Computed values

Hf2Pt2SnGe (P-4m2) / r2SCAN+rVV10 / shear modulus μ: 72 GPa / elastic modulus: 189 GPa
Sr5Sc2Nb3Te5 (I4/mmm) / PBEsol / specific surface energy of the easiest face in its most favourable termination: 0.33 J m⁻² / Φ (lowest-energy face, lowest-energy termination): 2.92 eV
BaYZnFeO5 (P4mm, tetragonal) / HSE06 / average volume per atom: 12.9 Å³/atom
Zr2TiN (Immm, orthorhombic) / r2SCAN / magnetic moment per atom: 0.00 μ_B/atom
NaGeSi12C12H9 (P1, triclinic) / HSEsol / calculated E_gap: 3.48 eV
CsSc8Ge2S8 (P2/m, monoclinic) / r2SCAN / formation energy per atom: -1.86 eV per atom
Ru7Nb3O20 (Cmm2) / r2SCAN / average volume per atom: 10.9 Å³/atom
Ta14TlGa3SnC10 (P3m1, trigonal) / r2SCAN / magnetic moment per atom: 0.00 μ_B/atom
CaMg2B30C6N24 (P-3) / r2SCAN / mass per unit volume: 2.28 g/cm³ / decomposition energy ΔEd (compound minus competing phases): 85 meV/atom / cohesion energy: 6.62 eV per atom
V10Cd3C5 (P-3m1) / r2SCAN / average volume per atom: 12.4 Å³/atom
NiTi2S4 (C2/m) / r2SCAN / average volume per atom: 16.3 Å³/atom
PtTi8Ge16O47 (P1, triclinic) / HSE06 / formation energy per atom: -2.12 eV per atom
Ti5Te4(110) (I4/m, tetragonal) / learned potential, on a structure that it relaxed and DFT didn't / MLIP adsorption energy of Cl (MLIP-relaxed structure, no DFT relaxation): -1.44 eV
Na4ZnTeO6 (C2/m, monoclinic) / HSE06 / average volume per atom: 11.9 Å³/atom
SrPbGaTaO6 (R3, rhombohedral) / r2SCAN / average volume per atom: 12.4 Å³/atom
RhSiTe (P21/c) / r2SCAN+rVV10 / B0: 131 GPa
ScPt3 (R-3m, rhombohedral) / r2SCAN / B0: 215 GPa
GeTa2O6 (C2/c) / r2SCAN+rVV10 / weighted surface energy of the Wulff shape: 0.87 J m⁻² / Wulff area ratio A_{hkl}/A_total for the dominant form: 40 % / flatness of the Wulff polyhedron: 1.77 / elongation of the Wulff polyhedron: 1.09 / Wadell sphericity of the Wulff polyhedron: 0.86 / formation energy of a 5 nm nanoparticle: -2.633 eV per atom
α-Na3PO4 (P-421c) / r2SCAN / magnetic moment per atom: 0.00 μ_B/atom
KB4N4 (R-3m), (0001) surface / r2SCAN+rVV10 (remark: perhaps lowered by a distortion) / surface energy: 0.18 J m⁻²
Ti3N4 (Pm-3m, cubic) / r2SCAN / shear modulus μ: 158 GPa / elastic modulus: 397 GPa
SiC(110) (Pm-3n, cubic) / band alignment in G0W0 (on r2SCAN's bands) / G₀W₀ ionization energy (IE) of the lowest-energy facet: 6.69 eV / EA (G0W0): 3.59 eV; vs measured: SiC (4H, P63mc): electron affinity 3.8 eV (approximate value); SiC (phase not stated): ionisation energy 6.5 eV (approximate value)
YNiAl (Pnma) / PBEsol / average volume per atom: 17.6 Å³/atom
Zr3As (P42/n), (111) surface / r2SCAN / work function: 3.66 eV